First-principles data

* HfSiSe4 (P-4m2): PBEsol average volume per atom 22.1 Å^3/atom
* ordered Mg0.75Zn0.25O (Pm-3m, No. 221), -1% (001) biaxial strain: LDA average volume per atom 9.2 Å^3/atom